Calculated properties

mixed H/Cl-terminated Ge(100)-(2×1), made from the one-H-per-dimer-atom surface by replacing 1.6 H per nm² with Cl, surface area of 1.28 nm² per cell by r2SCAN+rVV10 (remark: from a provisional projection) => mean ICOHP for Cl-Ge pairs where the added Cl binds to 1 Ge -6.05 eV, mean ICOBI per Cl–Ge bond, added Cl with 1 Ge neighbors 0.85